Simulation summary

According to vdW-DF3-opt2, monoclinic ordered Cd0.25Hg0.5Zn0.25Te0.75S0.25 in #6 (remark: doubtful: it includes the strain energy of another functional's geometry) has an energy of mixing from CdHg2ZnTe4 and CdHg2ZnS4 in the Amm2 structure of 28.51 meV/atom.
According to r2SCAN meta-GGA, HfMoSi in Ima2 has a density of 10.28 g/cm³, a mean distance to the nearest neighbour of 2.607 Å, a lattice constant a of 5.080 Å, a lattice constant b of 6.267 Å, a lattice constant c of 6.141 Å and a mean distance from the Mo site to its 4 nearest neighbours of 2.613 Å.